Simulation summary

- Ge4SnSiN8 (Pm): PBEsol mixing enthalpy with respect to Pm Ge2SiN4 and Pm Ge2SnN4 26.97 meV/atom